Computed values

DFT-HSE06 gives Si-site Pd in β-silicon nitride (P63/m) (charge -1, spin 3/2, about Cs symmetry, nucleus: N with 2 Si at 1.68 Å and 1 Pd at 1.95 Å, 1.95 Å from the atom with the most spin) (remark: the ground state is unsure) a ¹⁴N HFC principal value Aii (lowest in magnitude) of 7.06 MHz, a ¹⁴N HFC principal value Aii (second largest in magnitude) of 14.3 MHz, a ¹⁴N hyperfine A-tensor eigenvalue with the largest absolute value of 18.6 MHz and a core polarisation term of the ¹⁴N isotropic HFCC of -6.04 MHz.

DFT-HSE06 gives O-site N in HZO (Pc) (2Hf+2Zr-coordinated O site (mean 2.19 Å), net spin polarization 1 μB in the 0 charge state and 0 μB in the -1 charge state, 0 state taken in its metastable configuration) (remark: one charge is never the lowest (negative U); such barriers missed their lab check, and real ones can be far lower) a classical barrier for electron capture at charge state 0 (configuration-coordinate diagram) of 1.61 eV and a Marcus electron-capture barrier, q = 0 of 1.75 eV.